DFT-r2SCAN run on Y4Rh2Pt (space group R-3m, No. 166) finished: second-order elastic constant C11 = 141 GPa, second-order elastic constant C12 = 67.8 GPa, second-order elastic constant C13 = 74.4 GPa, second-order elastic constant C33 = 120 GPa, second-order elastic constant C44 = 52.6 GPa, second-order elastic constant C14 = 17.9 GPa
r2SCAN+rVV10 shifted to the HSE06 gap run on FrTiPo2 (space group C2/c) finished: calculated blueshift of the absorption onset from the bandgap = 0.18 eV, direct absorption onset at α = 10 μm⁻¹ = 2.54 eV, ideal solar cell efficiency for a 0.5 μm thick absorber with direct absorption only = 20.6 %
DFT-r2SCAN run on RbNa2BiF6 (space group R3, No. 146) finished: electron effective mass for density of states calculations = 0.98 m₀, 300 K effective density of conduction-band states NC = 2.4e+19 cm⁻³, energy of the next conduction band above the lowest one = 1.27 eV, effective mass of a hole (m*h) = 16 m₀, hole density-of-states effective mass = 25 m₀, Nv at room temperature = 3.1e+21 cm⁻³
DFT-r2SCAN run on Nb4InC3 (space group P6_3/mmc, No. 194) finished: number of electrons in occupied 4d states per Nb atom = 4.0, DOS-weighted average of E − EF over occupied Nb 4d states = -3.84 eV, number of electrons in occupied 5s states per In atom = 1.1, DOS-weighted average of E − EF over occupied In 5s states = -6.17 eV, number of electrons in occupied 5p states per In atom = 2.1, DOS-weighted average of E − EF over occupied In 5p states = -3.50 eV
r2SCAN shifted to the HSE06 gap run on Sb2(HPO3)3 (space group P-1) finished: 589 nm refractive index along an indicatrix axis inclined at 30° to a = 1.72, 589 nm refractive index for polarization 46° off the c-axis = 1.78, index of refraction at 589 nm along a principal axis tilted 40° from b = 1.80
DFT-r2SCAN run on Ba5TiN4F2 (space group Amm2, No. 38) finished: mh* along b = 0.88 m₀, hole eff. mass (c direction) = 1.1 m₀, a-axis hole effective mass = 4.3 m₀
DFT-r2SCAN run on La8CoRh2Cu (space group P2/m, No. 10) finished: net magnetization = 0.04 μ_B/atom
DFT-r2SCAN run on Zr2MnRh (space group P4/mmm, No. 123) finished: mean Bader charge on zirconium atoms = 1.29 e, mean Bader charge on manganese atoms = -0.80 e, mean Bader charge on rhodium atoms = -1.77 e
r2SCAN+rVV10 run on Sb3Te2S (space group P-3m1) (remark: metallic, and in good metals electrons carry most of the heat) finished: B/G = 1.59, longitudinal sound velocity = 3.10 km s⁻¹, shear wave velocity = 1.81 km s⁻¹, vm = 2.01 km s⁻¹, Debye characteristic temperature = 192 K, minimum lattice thermal conductivity κ_min = 0.39 W/m·K
DFT-r2SCAN run on Ni10Sn5P3 (space group P-1, No. 2) finished: incompressibility = 142 GPa
DFT-HSE06 run on Li2InNpO6 (space group R3, No. 146) finished: calculated direct gap Eg^dir = 2.84 eV, calculated electronic band gap Eg with SOC included = 2.54 eV, calculated smallest direct gap including spin–orbit coupling (SOC) = 2.59 eV
DFT-r2SCAN run on LuSb2O4I (space group P4/mmm, No. 123) finished: average Bader volume of Lu = 11.5 Å3, average Bader volume of Sb = 18.2 Å3, average Bader volume of O = 12.9 Å3, average Bader volume of I = 37.0 Å3